DFT results

Crystal  Space group  System  Method  Remark  Result
MoH2Cp2 adsorbed on Mo/Si-terminated tetragonal MoSi2(110)  -  -  rev-vdW-DF2  -  shortest Mo–Si bond length between adsorbate and surface 2.46 Å; shortest bond from adsorbate Mo to surface Mo 3.06 Å; shortest C–Mo bond length between adsorbate and surface 2.51 Å; shortest H–Mo bond length between adsorbate and surface 1.93 Å; longest Mo–C bond in the adsorbed species 2.39 Å; maximum C-C bond length within the adsorbate 1.49 Å
wurtzite-phase AlN(0001) layer between two aluminum (111) contacts held at the same potential  -  12 cation layers, mismatch taken up by straining the fcc Al, abrupt interfaces, no domain walls, layers counted from the electrode the polarization points away from  r2SCAN+rVV10  not checked against measurements; an electrode reconstructed  PDOS of cation plane 7 at the Fermi level 5.2e-07 per eV per cation; PDOS of cation plane 8 at the Fermi level 2.9e-06 per eV per cation; PDOS of cation plane 9 at the Fermi level 3.9e-05 per eV per cation; PDOS of cation plane 10 at the Fermi level 0.00034 per eV per cation; PDOS of cation plane 11 at the Fermi level 0.0042 per eV per cation; PDOS of cation plane 12 at the Fermi level 0.032 per eV per cation
hydroxylated monoclinic HfO2(-111), with 2.3 terminal OH and 2.3 bridging OH per nm², after adding 3.1 HF per nm²  -  one impact of a neutral 25 eV Ar atom, perpendicular incidence, target point 0.1 Å from the highest Hf, line 0.69 Å from F lying 0.3 Å above the top and 0.10 Å from Hf lying 1.6 Å below the top, substrate at 0 K  r2SCAN molecular dynamics  the total energy wasn't well conserved; one trajectory, not a mean  final kinetic energy of the remaining atoms after 259 fs 6.49 eV; end-of-run PE gain (after 259 fs) 10.01 eV; total energy absorbed by the damping that represents the bulk at the final time of 259 fs 3.19 eV
the reaction CH3CH2I* → C2H5* + I* on Mo(110) precovered with 10.7 F per nm²  -  1.12 nm² cell  harmonic transition-state theory on rev-vdW-DF2  this method missed its lab check on clean surfaces' barriers; the layer has a lower arrangement that the search missed; the layer rearranges into a higher form than its reference, and a lower one may exist; any barrier to entering the layer is left out; further bonds break past the saddle  log10 γ (reaction probability per gas-phase collision with the surface, no blocking by the layer, 300 °C) 0.0
Rh/Rh(100)  -  periodic surface cell of 1.16 square nanometres  rev-vdW-DF2  -  φ (coverage 0.9 nm⁻²) 5.12 eV; layer-averaged Bader charge of the adsorbates at a surface density of 0.9 nm⁻² -0.02 e; φ (coverage 13.8 nm⁻²) 5.35 eV; layer-averaged Bader charge of the adsorbates at a surface density of 13.8 nm⁻² -0.04 e; φ (coverage 17.2 nm⁻²) 5.33 eV; layer-averaged Bader charge of the adsorbates at a surface density of 17.2 nm⁻² -0.03 e
aqueous conversion of [Mn(SO4)(OH)(H2O)4]⁻ (distorted octahedral, sextet, ligand bound by 1 sulfuryl O) to [Mn(SO4)(OH)(H2O)2]⁻ (tetrahedral, sextet, ligand bound by 1 sulfuryl O)  -  balanced by liquid water; ligand, in any protonation state: sulfate  PBE0-D3(BJ)/SMD//B3LYP-D4 with no outer waters  not checked against measurements  standard Gibbs energy change at 25 °C -5.8 kJ mol⁻¹
an extra Ti atom in silicon-rich hydrogenated amorphous silicon nitride (SiN:H) with 13% H  -  mean over cells' lowest sites  r2SCAN+rVV10 on r2SCAN geometries  not checked against measurements; the glass is a bond-switching model; the guest binds to a flaw of the glass in some cells; charge or spin leaves the guest in some cells; an electronic state is unsure; inside a band  trap level Et − Ev (4+/3+) -1.15 eV
Ge(111) with a full top-site H termination (one H per top Ge atom) after adsorbing 3.2 H per nm²  -  removal of one surface atom as GeH4(g), in-plane supercell area: 1.25 nm2  r2SCAN+rVV10  not checked against measurements; a rebuilt layer, which a real surface needn't reach; an upper bound  energy of removal at the most favourable site found, using surface ligands where any are needed 1.55 eV
the reaction AlI3* → AlI2* + I* on Al/Ni-terminated NiAl(110) precovered with 3.7 (Cp) per nm²  -  1.64 nm² cell  harmonic transition-state theory on r2SCAN+rVV10//rev-vdW-DF2  the same calculation in rev-vdW-DF2 missed its lab check on clean surfaces' barriers; the barrier may be too high, as the path starts above the reactants' lowest state; the saddle has no imaginary mode on a rigid slab; any barrier to entering the layer is left out; may be too fast, as any rise to the separated fragments isn't counted  log10 γ (reaction probability per gas-phase collision with the surface, no blocking by the layer, 300 °C) -6.5
a-InGaO (In:Ga = 1:1)  -  O atom (bonded to 1 In and 2 Ga; 2.89 Å from the defect) at an O vacancy holding one H (charge +1; as H on metal; the missing O was bonded to 1 In and 2 Ga; nearest metals Ga at 1.9 Å, In at 2.2 Å, Ga at 2.4 Å, Ga at 2.9 Å and Ga at 3.5 Å)  r2SCAN  not checked against measurements; a learned potential made the glass; without the cell's charged background, about 0.2 eV higher per unit of positive charge; with the core hole its sign may differ  O 1s XPS binding energy shift (initial-state approximation) referenced to the mean of all O sites in the defect-free film 0.22 eV; initial-state O 1s core-level binding energy shift relative to the same atom in the defect-free structure 0.08 eV
quartz (SiO2)  P3_221  H–vacancy complex (H_i–V_Si), ground-state structure at each charge state q  HSEsol  depends on the cell's size; not checked against measurements  pressure coefficient of the (+1/0) charge transition level with respect to the valence band edge 57 meV/GPa; d(EC − ET)/dp, +1/0 level 47 meV/GPa
SiH2Cl2 adsorbed on Si-terminated IrSi(011) (axes b < a < c) precovered with 4.4 PF3 per nm²  -  periodic surface cell of 1.57 square nanometres  optB88-vdW//rev-vdW-DF2  the same calculation in rev-vdW-DF2 missed its lab check on clean surfaces  adsorption energy, with more negative values meaning stronger binding -0.46 eV
otherwise bare GaN(10-10)  -  reaction N2H4(g) + Cl* → N2H3* + HCl(g) (exchange with a surface group; the molecule's H atom bonds to the surface group's Cl atom, and the rest of the molecule stays on the surface) at a surface Ga atom, H bonded to a neighbouring N, A = 1.32 nm² per cell  r2SCAN+rVV10  not checked against measurements  pre-reaction adsorption energy, negative when bound -2.37 eV; net reaction energy including product desorption, from separated reactants to separated products 0.40 eV
4H-SiC  -  Cl–Be complex (ClC–BeSi), 4H polytype, charge 0, spin 1/2, on the hexagonal site of C and the quasi-cubic site of Si, about C1 symmetry, nucleus: Si with 4 C at 1.88 to 1.89 Å and 1 Si at 2.63 Å, 2.63 Å from the atom with the most spin  HSE06  -  spin density integrated over the atom's Voronoi cell 0.058 electrons; integrated s spin density inside the atomic PAW sphere 0.004 electrons; spin-up minus spin-down p occupation in the atom's PAW sphere 0.003 electrons; integrated d spin density inside the atomic PAW sphere 0.014 electrons
V_O near the orthorhombic HfO2(100)/amorphous SiO2 interface  -  5.8 Å into the orthorhombic HfO2 from interface 1, total charge 0, reaction: among the atoms of the O vacancy + H2, a step that breaks Hf-H and forms Hf-H and Hf-H  RPBE  one path at one site in one model; a more direct path may be much lower; a doubtful saddle; no saddle lies above both ends; not checked against measurements  transition-state energy relative to the isolated neutral site and gas-phase H2 -0.01 eV
amorphous 3:2:1 indium-gallium-zinc oxide  -  O atom (neighbours Ga at 1.90 Å (which has 5 O), In at 2.15 Å (6 O), Zn at 2.20 Å (5 O), In at 2.27 Å (5 O)), sample 3, generated by quenching, no defect introduced, smeared by 1 eV, energy axis anchored to the peak position measured for ZnO  LAK with a full core hole on r2SCAN geometries  not checked against measurements; a learned potential made the glass  oxygen K-edge photoabsorption cross section at peak 1 of 4 1.23 Mb; O K-edge absorption cross section at the 2nd of 4 peaks 0.60 Mb; photoabsorption cross-section σ at the 3rd of 4 O K-edge peaks 0.57 Mb; O K-edge absorption cross section at the 4th of 4 peaks 0.41 Mb